DFT results

GGA-PBEsol predicts that Mg6AuBi2 (P-62m) has an average DOS within approximately ±0.2 eV of the Fermi level of 0.197 states/eV per atom.